Simulation summary

wurtzite AlN, yttrium at the aluminum position (Y_Al), lowest-energy structure taken separately for each charge by DD-r2SCAN (remark: not checked against measurements) => lowest eigenvalue of the elastic dipole tensor in charge state +1, with the Fermi level at the VBM (positive for lattice expansion) 14.8 eV, middle of the three eigenvalues of the elastic dipole P, charge state q = +1, Fermi level pinned at the VBM, P > 0 for expansion 15.8 eV, maximum eigenvalue of the elastic dipole tensor Pij for q = +1 and EF = E_VBM (positive = expansive) 19.9 eV
CdCl2-type NiCl2 (space group R-3m) by RPBE//rev-vdW-DF2 (remark: not checked against measurements; open d shells are described poorly without a U) => formation energy from the elements -0.59 eV/atom [lab value: formation enthalpy -305.3 kJ/mol (298 K)]
the gas-phase dissociative electron attachment e⁻ + CF2ICF2I → CF2ICF2⁻ (as loosely held pieces) + I, parent molecule: tetrafluoro-1,2-diiodoethane by ωB97M-V//ωB97X-D3(BJ) (remark: not checked against measurements) => thermochemical threshold at 0 K -1.04 eV
amorphous Ga2O3, Ga atom (bonded to 4 O at 1.77 to 2.00 Å), defect-free, quenched sample 1 by r2SCAN with semicore states (remark: such values missed their lab check; a learned potential made the glass; the sign means little, as η is near 1) => ⁷¹Ga quadrupolar coupling constant C_Q 32.8 MHz
Co1 Si1 (space group P213), free-standing 0.62 nm thick (110) film, 12-atomic-layer slab, Si-terminated on both sides, each cut 0.58 Å above the next Co/Si layer, transport along [1-10] at 300 K by r2SCAN (remark: not checked against measurements; magnetic here, unlike the bulk, perhaps spuriously; functionals differ widely on its moments) => ballistic conductance per unit width at E − EF = -0.2 eV 1.90 G₀/nm, ballistic conductance per unit width at E − EF = -0.1 eV 1.49 G₀/nm, ballistic conductance per unit width at E − EF = +0.1 eV 1.22 G₀/nm, ballistic conductance per unit width at E − EF = +0.2 eV 1.85 G₀/nm
amorphous Al2O3 with 7.2 OH per nm², surface O atom (bonded to 2 Al; accepting an H bond from N; 1.9 Å below the adsorbate-free surface's top heavy atom) beside reacted Ta(NMe2)5 (turned into C10H31N5Ta (with H from the slab, on O)), coverage 0.45 per nm² by HSE06 ΔSCF on r2SCAN+rVV10 geometries (remark: its lab check passed, but had no case like this; one small patch, and a learned potential made the glass; the surface is metastable, as it has a lower form; other products may be lower) => O 1s XPS peak position on a binding-energy scale zeroed at the adsorbate-free surface's vacuum level and calibrated with one measured line 534.69 eV, O 1s binding energy shift relative to the substrate peak -1.30 eV
Ce-doped m-Hf0.5Zr0.5O2 (P21/c), 6.25 cat% Ce, epitaxially strained to the (001) plane of the polar phase at +3% biaxial strain, in its own lowest-energy orientation, single Hf15Zr15Ce2O64 SQS by LDA (remark: not checked against measurements) => shortest pseudocubic lattice parameter 5.074 angstrom, intermediate pseudocubic lattice parameter 5.175 angstrom, maximum pseudocubic lattice parameter 5.371 angstrom
absorbed moisture (a single H2O, molecular or as two -OH groups) in amorphous indium-gallium-zinc oxide with a metal atom ratio of 1:4:1, at a site beside a void where it rests at charge 0 as two hydroxyls, with O bonded to Ga at 1.97 Å, In at 2.19 Å, and O bonded to Ga at 1.97 Å, Ga at 2.04 Å, Zn at 2.44 Å by HSE06 (remark: a learned potential made the glass; not checked against measurements, and a related check on crystals missed; one site in one model; includes a lasting rearrangement of the glass) => reaction energy for dissociation of the molecule into two hydroxyls -0.23 eV
H3O⁺-promoted hydrolysis of the Si–N bond of the Si3N4 model cluster Si(NH2)2F-NHSiH3 in water, 1 M etchant, 4 more waters treated explicitly, associative channel, distinct from the lowest-lying path found by LC-ωPBE-D3(BJ)/SMD//B3LYP-D4 (remark: this method missed its lab check; a structure keeps a stray imaginary mode; ωB97M-V's Si-N barriers are far below those from measured etch rates) => Gibbs free energy of activation ΔG‡ at 25 °C for the greatest climb from the reactants or any previously reached minimum 32.2 kJ mol⁻¹
H diffusion into the Al-terminated Al3Ta(110) surface, 1.4 H atoms per nm², from the lowest-energy adsorption site to the lowest-energy subsurface site at depth ≤ 2.15 Å, without tunneling by BEEF-vdW + harmonic transition-state theory on rescaled rev-vdW-DF2 geometries and vibrations (remark: not checked against measurements) => log₁₀ rate constant (s⁻¹) at 200 °C 3.9, log₁₀ rate constant (s⁻¹) at 300 °C 5.5, log₁₀ rate constant (s⁻¹) at 400 °C 6.6
a regular Si-Si bond near the interface of SiO2 on Si(110) (model 2), 1.8 Å into the Si from interface 2, at a site bonded to 1 O + 3 Si by HISS (remark: one site in one model; shallow levels aren't counted) => stable defect charge state q from VBM to CBM of Si 0.00 e
monoclinic HfO2 (space group P21/c), interstitial H next to interstitial N, net spin 0 μB at charge +2 and 1 μB at charge +1, in a metastable form at charge +2 by r2SCAN (remark: a lower electronic state was found; one charge is never the lowest (negative U); from an extrapolated curve; such values missed their lab check) => Franck–Condon shift dFC in charge state +1, from the geometry of charge state +2 4.36 eV
α-quartz SiO2 (space group P3221), B on Si's site next to B on Si's site, in its lowest form at each charge by r2SCAN (remark: the supercell may bias an open shell's anisotropy; not checked against measurements) => lowest eigenvalue of the elastic dipole tensor in charge state -1, with the Fermi level at the VBM (positive for lattice expansion) -9.0 eV, middle of the three eigenvalues of the elastic dipole P, charge state q = -1, Fermi level pinned at the VBM, P > 0 for expansion -6.4 eV, maximum eigenvalue of the elastic dipole tensor Pij for q = -1 and EF = E_VBM (positive = expansive) -3.2 eV
interstitially incorporated La in amorphous TaN, largest-void insertion with ionic relaxation, mean of the per-site values by PBEsol on r2SCAN geometries (remark: the same calculation in r2SCAN missed its lab check; a learned potential made the glass; other atoms move most in some hops; some hops end in hardly any well; single hops understate the barrier to diffusion) => activation energy of the lowest-barrier elementary jump 2.48 eV, solution energy at the easiest hop's saddle against bulk La 1.77 eV
elementary step TiHNCl* → TiHCl* + N* over the TiN(100) facet terminated by both nitrogen and titanium by r2SCAN+rVV10//rev-vdW-DF2 (remark: this method puts whole depositions too far uphill) => reaction energy relative to isolated adsorbed species, without coadsorbate interactions 3.01 eV
substitutional Cl on the O site in amorphous In-Ga-O (In:Ga = 1:2), at an O site with original bond lengths of 1.94 and 1.97 Å (Ga–O) and 2.19 Å (In–O) by HSE06 (relaxed in HSE06) (remark: a learned potential made the glass; not checked against measurements; one site in one model; includes a lasting rearrangement of the glass) => E_CBM - E(+1/-1) -0.71 eV
V adatom on the Al termination of DO22 Al3V(101), unreconstructed, termination with the lowest surface energy by PBEsol (remark: the same calculation in r2SCAN missed its lab check on pure metals' adatoms; its lowest form is V on Al's site plus Al adatom; a lower path may exist; uses lower magnetic states in which it wasn't relaxed; this ideal face wouldn't be stable in equilibrium) => energy barrier to migration at right angles to [010] 2.53 eV, total activation energy of diffusion (E_form + E_mig), direction perpendicular to [010], stoichiometric crystal at 300 °C 2.82 eV, saddle-point energy for hopping across [010], referenced to the unreconstructed defect 1.81 eV
gaseous BMe(NMe2)2, name: bis(dimethylamino)(methyl)borane by r2SCAN-D4//ωB97X-D3(BJ) (remark: not checked against measurements) => adiabatic IP 7.23 eV
h-BN (space group P63/mmc), S on N's site, in the growth that favours it most, with chemical potentials relative to the elements of -0.73 eV for S and -2.56 eV for N by r2SCAN+rVV10 with HSE06 band edges (remark: not converged with the cell's size; not checked against measurements) => defect formation energy at the valence band maximum (q = +1) 0.20 eV, defect formation energy at the valence band maximum (q = 0) 4.10 eV, defect formation energy at the valence band maximum (q = -1) 8.50 eV, formation energy ΔEf with the Fermi level at the center of the bandgap 2.96 eV
the reaction SiH2F2* → SiHF2* + H* on Mo/Si-terminated tetragonal MoSi2(110) by harmonic transition-state theory on rev-vdW-DF2 (remark: this method missed its lab check on barriers; it probably has a faster way to split) => log₁₀ of the forward rate constant kf (s⁻¹) at 200 °C 12.6, log₁₀ of the forward rate constant kf (s⁻¹) at 300 °C 12.7, log₁₀ of the forward rate constant kf (s⁻¹) at 400 °C 12.8, log10 of the site-normalized backward rate constant in s⁻¹ at unit coverages, 300 °C 12.4, log10 γ at 300 °C, γ = reaction probability per gas-surface collision 0.0
NiAl(110) slab, initially bare, with F surface coverage of 4.3 atoms per square nanometre, removal of one surface atom as Ni(g), surface area of 0.92 nm² per cell by RPBE//r2SCAN+rVV10 (remark: not checked against measurements; a rebuilt layer, which a real surface needn't reach; an upper bound) => lowest-energy removal cost among the sites examined, any ligands taken off the surface 4.41 eV
the reaction Al(N(CH3)2)F* → AlF* + N(CH3)2* on Al/Rh-terminated RhAl(110) by optB88-vdW//rev-vdW-DF2 (remark: the same calculation in rev-vdW-DF2 missed its lab check) => transition-state energy relative to the adsorbed reactant 0.71 eV
melt-quenched amorphous InGaZnO4 (quench rate 3 K/ps), O atom (bonded to 3 In and 1 Ga at 2.06 to 2.35 Å), sample 7, generated by quenching, no defect introduced by r2SCAN with semicore states (remark: such values missed their lab check; a learned potential made the glass) => C_Q(¹⁷O) 2.89 MHz
vacant S site near the amorphous HfO2/monolayer MoS2 interface, 1.5 Å into monolayer MoS2 from interface 2, site bonded to 3 Mo by HSE06+D3(BJ) (remark: one site in one model; this method missed its lab check) => a_iso (95Mo, atom with the most spin, q = +1) -21.1 MHz
dissociation of gaseous Ir(CO)3 into Ir(CO)2 and CO by B2GP-PLYP-D3(BJ)//ωB97X-D3(BJ) (remark: not checked against measurements) => bond dissociation energy at 0 K 1.52 eV
aqueous-phase F⁻ attack that cleaves the Si–N bond of the SiN_x model cluster Si(NH2)(OH)2-NHSiH3, associative pathway, 3 additional explicit waters, etchant concentration 1 mol/L by r2SCAN-D4/SMD//B3LYP-D4 (remark: this method missed its lab check) => ΔGRC relative to isolated reactants (T = 25 °C) 9.6 kJ mol⁻¹, Gibbs free energy of the first transition state (Si-F bond formation) relative to the separated reactants at 25 °C 37.1 kJ mol⁻¹, Gibbs free energy at 25 °C of adduct intermediate Int1 referenced to the infinitely separated reactants 28.6 kJ mol⁻¹, Gibbs energy ΔG of transition state 2 (transfer of hydrogen) relative to the infinitely separated reactants at 25 °C 54.2 kJ mol⁻¹, G(INT2, adduct) − G(separated reactants) at 25 °C 47.6 kJ mol⁻¹, ΔG(separated reactants → H-transfer TS3) at 25 °C 48.5 kJ mol⁻¹
gas-phase reaction MoH5 → MoH4 + H by a collision-limit estimate on ωB97M(2)//PBE0-D3(BJ) (remark: not checked against measurements) => upper bound on log10(k∞/s⁻¹) at 200 °C -8.2, upper bound on log10(k∞/s⁻¹) at 300 °C -4.0, upper bound on log10(k∞/s⁻¹) at 400 °C -1.1
SiCH3 adsorbed on Si-terminated CoSi2(111) precovered with 16.1 Si per nm², 1.12 nm² cell by r2SCAN+rVV10//rev-vdW-DF2 (remark: the same calculation in rev-vdW-DF2 missed its lab check on clean surfaces) => E_f [CH4(g)/SiH4(g)/H2(g) reference] 0.13 eV, ΔE_ads relative to the clean surface (positive = weaker adsorption) 0.95 eV
rutile TiO2 with 2 Sb for Ti and 2 N for O in 8 formula units, lowest arrangement found, stress-free, space group Imm2 by HSE06 on r2SCAN+rVV10 geometries (remark: not checked against measurements) => calculated band gap 2.63 eV
bcc Mo(110) with a single Cl adatom per supercell, slab supercell with a 112 Å² surface area per side by LAK + Boltzmann transport (remark: the same calculation in r2SCAN missed its lab check) => complement of the specularity parameter, 1 - p (0 for specular scattering) 0.279, direction-averaged (ρ − ρ_bulk)·d per surface of a thick film 3.03 μΩ cm nm, one surface's contribution to (ρ − ρ0)d in a thick film with current along [001] 3.51 μΩ cm nm, one surface's contribution to (ρ − ρ0)d in a thick film with current along [1-10] 2.56 μΩ cm nm, diffuse scattering cross section per defect 20.8 Å², increase in ρt over the clean surface, normalized to 1 defect per nm² 2.27 μΩ cm nm
gaseous ZrF4(AsH3), name: (arsine)tetrafluorozirconium by binary-encounter-Bethe (BEB) theory on Hartree-Fock orbitals with an ωB97M-V threshold (remark: not checked against measurements; Hartree-Fock's electronic state may differ from DFT's) => peak electron-impact total ionization cross section (TICS) 11.1 Å², electron energy at the peak of the ionisation cross section 98 eV
the reaction Ru(Me-amd)(CO)2* → Ru(CO)2* + Me-amd* on Ru(10-15), Me-amd: N,N'-dimethylacetamidinate by r2SCAN+rVV10//rev-vdW-DF2 (remark: this method puts whole depositions too far uphill) => reaction energy relative to isolated adsorbed species, without coadsorbate interactions -0.23 eV